Simulation summary

[r2SCAN] rhombohedral CaMg₂Ni₉ in R3̄m, No. 166: elastic constant (C11) = 227 GPa, elastic constant (C12) = 92.1 GPa, elastic constant (C13) = 82.9 GPa, elastic constant (C33) = 265 GPa, elastic constant (C44) = 63.7 GPa, elastic constant (C14) = 11.1 GPa
[r2SCAN] trigonal LaScCu₂Ga₂ in P3̄m1, No. 164: interband ε2 (0.5 eV) = 33, interband ε2 (0.75 eV) = 41, interband ε2 (1 eV) = 34, interband ε2 (1.25 eV) = 20, interband ε2 (1.5 eV) = 19, interband ε2 (2 eV) = 16
[r²SCAN with spin–orbit coupling] monoclinic NaC₂N₃ in P2₁/c, No. 14: r2SCAN gap with the coupling = 3.93 eV
[r2SCAN] tetragonal HfFe₄P₂ in P4₂/mnm, No. 136: nearest neighbours (Fe–P) = 2.28 Å, nearest neighbours (Hf–P) = 2.76 Å
[r2SCAN] TiNbAuZn in Pmmm: interband ε2 (0.5 eV) = 94, interband ε2 (0.75 eV) = 60, interband ε2 (1 eV) = 37, interband ε2 (1.25 eV) = 23, interband ε2 (1.5 eV) = 18, interband ε2 (2 eV) = 15
[r2SCAN] orthorhombic LaAg in Cmcm, No. 63: Curie Weiss temperature = 18 K
[r2SCAN] tetragonal La₂Ag in I4/mcm, No. 140: interband ε2 (3 eV) = 6.6, interband ε2 (5 eV) = 3.6
[r2SCAN] hexagonal FeNiGe in P6₃/mmc, No. 194: states at the Fermi level = 0.47 per eV per atom
[r²SCAN+rVV10] rhombohedral CaYbPBr in R3m, No. 160: mean Bader charge (Ca) = 1.44 e, mean Bader charge (Yb) = 1.45 e, mean Bader charge (P) = -2.00 e, mean Bader charge (Br) = -0.89 e
[r2SCAN] trigonal Ni₂ZnAl₂ in P3̄m1, No. 164: interband ε2 (3 eV) = 9.6, interband ε2 (5 eV) = 8.5
[r2SCAN] tetragonal Ti₃Ni₁₂Si in P4/mmm, No. 123: states at the Fermi level per eV per atom of its element (Ti 3d) = 0.079, states at the Fermi level per eV per atom of its element (Ni 3d) = 0.085, states at the Fermi level per eV per atom of its element (Si 3p) = 0.20
[r2SCAN] monoclinic potassium wolframate (K₂WO₄) in C2/m, No. 12: formation energy = -2.37 eV per atom [measured: formation enthalpy -1581.6 kJ/mol, or -2.3417 eV/atom (monoclinic, 298 K)]
[r²SCAN+rVV10 shifted to the HSE06 gap] C15H15FN2OS in Cc: refractive index at long wavelengths = 1.84, electronic permittivity = 3.38, refractive index at 589 nm = 1.91, birefringence at long wavelengths = 0.462, birefringence at 589 nm = 0.560, Abbe number = 14
[r²SCAN+U] orthorhombic CuMgPtO₄ in Imma, No. 74: quadrupole coupling size (Mg) = 1.48 MHz, highest NQR line (Mg) = 0.405 MHz
[r2SCAN] rhombohedral Y₂Ni₃Rh in R3̄m, No. 166: colour CIELAB (L*) = 82, colour CIELAB (a*) = -2, colour CIELAB (b*) = 2, colour CIELAB (C*) = 3
[r2SCAN] orthorhombic Tl₂BaIrO₆ in Pmn2₁, No. 31: electrons per atom (filled shells, Tl 6s) = 1.1, band centre from the Fermi level (filled shells, Tl 6s) = -5.46 eV, electrons per atom (filled shells, Tl 6p) = 0.7, band centre from the Fermi level (filled shells, Tl 6p) = -3.97 eV, electrons per atom (filled shells, Ba 5p) = 5.8, band centre from the Fermi level (filled shells, Ba 5p) = -12.15 eV
[r²SCAN+U+rVV10] rhombohedral CsMnICl₂ in R3̄m, No. 166: electron density of states mass = 2.3 m_e, effective density of conduction states at 300 K = 8.9e+19 per cm³, distance to the next conduction band of its spin = 0.02 eV, hole mass = 1.6 m_e, hole density of states mass = 4.4 m_e, effective density of valence states at 300 K = 2.3e+20 per cm³
[HSE06] monoclinic Cs₅KH₆ in C2/m, No. 12: computed least direct gap = 3.28 eV, computed band gap with spin-orbit coupling = 3.28 eV
[r²SCAN+rVV10] orthorhombic Ba₅As₂O₂ in Fmmm, No. 69: elastic constant (C44) = 17.2 GPa, elastic constant (C55) = 17.6 GPa, elastic constant (C66) = 1.7 GPa
[r²SCAN+rVV10] BaBe2Cl6 in C2/c: electron density of states mass = 3.0 m_e, effective density of conduction states at 300 K = 1.3e+20 per cm³, distance to the next conduction band = 0.17 eV, hole mass = 3.0 m_e, hole density of states mass = 4.1 m_e, effective density of valence states at 300 K = 2.1e+20 per cm³
[r²SCAN+U+rVV10] orthorhombic CuMoTeO₆ in P2₁2₁2, No. 18: energy above hull = 22 meV/atom, density = 5.52 g/cm³, formation energy with spin-orbit coupling = -1.398 eV/atom
[r2SCAN] orthorhombic K(H₂S)(SH) in Cmc2₁, No. 36: r2SCAN gap without the coupling = 4.18 eV
[r2SCAN] cubic TaNi₄Ir in F4̄3m, No. 216: electrons per atom (filled shells, Ta 5d) = 4.1, band centre from the Fermi level (filled shells, Ta 5d) = -3.20 eV, electrons per atom (filled shells, Ni 3d) = 8.8, band centre from the Fermi level (filled shells, Ni 3d) = -2.33 eV, electrons per atom (filled shells, Ir 5d) = 8.0, band centre from the Fermi level (filled shells, Ir 5d) = -3.18 eV
[r2SCAN] hexagonal BaSrIn₂Sn₂ in P6₃/mmc, No. 194: reflectance (450 nm) = 49 %, reflectance (550 nm) = 49 %, reflectance (633 nm) = 48 %, reflectance (650 nm) = 48 %